DFT results

* Y<sub>2</sub>CdGe<sub>2</sub> (space group P4/mbm, No. 127): r2SCAN ΔE<sub>f</sub> -0.8 eV/atom
* HoGeSi (space group Cmcm, No. 63): r2SCAN, from the optical spectrum free-carrier plasma energy 5.43 eV
* MgCdSe2 (space group Pna21), temperature: 300: r2SCAN+rVV10 lattice thermal conductivity along the most conductive direction at 300 K (BTE, r2SCAN) 4.63 W/(m·K), isotopically pure average lattice thermal conductivity at 300 K (r2SCAN, BTE) 4.28 W/(m·K), relative weight of four-phonon processes in the scattering of heat-conducting phonons at 300 K (r2SCAN Boltzmann transport) 18.9 %, phonon mean free path at which the normalized cumulative κ<sub>L</sub> reaches 0.5 (BTE with r2SCAN, T = 300 K) 101.8 nm, κ<sub>L</sub> along a at 300 K (BTE, r2SCAN) 3.87 W/(m·K), b-axis lattice thermal conductivity at 300 K from the Boltzmann transport equation with r2SCAN 4.06 W/(m·K)
* Mg3ZnTe4 (space group I-42m): HSEsol static dielectric constant 8
* Li<sub>2</sub>Ni<sub>2</sub>Si (space group R-3m, No. 166): r2SCAN middle principal plasma frequency normalised by the highest 1, solar absorptance α<sub>s</sub> (flat surface) 37 %, T<sub>vis</sub> (daylight, 10 nm thick film) 30 %, localised surface plasmon Q factor (−ε<sub>1</sub>/ε<sub>2</sub>) for 633 nm light 0.44, R(633 nm) 58 %, variation of reflectance R with polarisation at 633 nm 16 points
* Pt<sub>2</sub>SnBi<sub>3</sub> (space group P2<sub>1</sub>, No. 4): r2SCAN+rVV10, from the optical spectrum free-carrier plasma energy 3.29 eV
* FeCo<sub>5</sub>Ga<sub>4</sub> (space group P4/mmm, No. 123): r2SCAN ΔE<sub>f</sub> -0.2 eV/atom
* alpha-BaTi(PO<sub>4</sub>)<sub>2</sub>: r2SCAN+U calculated density 3.74 g/cm^3, signed distance to the hull of all other phases (positive above) -33 meV atom⁻¹
* Ti<sub>3</sub>GeN (space group Cmcm, No. 63): r2SCAN ΔE<sub>f</sub> -1.3 eV/atom
* ScFe<sub>3</sub>Si<sub>2</sub>(103) (space group Pmmn, No. 59): r2SCAN surface formation energy 2.2 J/m^2
* Y3AgAl3 (space group C2/m): r2SCAN √⟨v_F²⟩ 3.07 10⁵ m/s, ħω_p,a 2.50 eV, plasma energy along the b direction 3.01 eV, ħω_p,c 1.90 eV
* orthorhombic Pr₂NdSi₄ (space group Immm): r2SCAN, for the best-conducting or the mean polarisation (remark: above a zero of ε1 at 0.97 eV that is too damped to count) energy of the first plasmon for the polarisation of highest conductivity or averaged over polarisations 14.31 eV